Computed values

- one Ni atom on a substrate-free 1H-MoTe2 single layer with an isolated Te vacancy in the upper atomic plane of Te: HSE06+rVV10 on r²SCAN+rVV10 geometries (remark: not checked against measurements) barrier to pass through the sheet from where it lands (from above) 0.87 eV, barrier to pass through the sheet from where it lands (from below) 0.06 eV
- one Ti atom on suspended single-layer 1H-WSe2 with two vertically aligned Se vacancies, one per face: HSE06+rVV10 on r²SCAN+rVV10 geometries (remark: not checked against measurements; leaving the opening costs more) barrier to pass through the sheet from where it lands 2.27 eV
- one Pt atom on free-standing pristine monolayer 1H-WSe2: HSE06+rVV10 on r²SCAN+rVV10 geometries (remark: not checked against measurements) barrier to pass through the sheet from where it lands 2.43 eV
- one Ti atom on free-standing monolayer h-BN with a single N vacancy: HSE06+rVV10 on r²SCAN+rVV10 geometries (remark: not checked against measurements; a trap on the path costs more to leave) barrier to pass through the sheet from where it lands (from above) 2.04 eV, barrier to pass through the sheet from where it lands (from below) 2.04 eV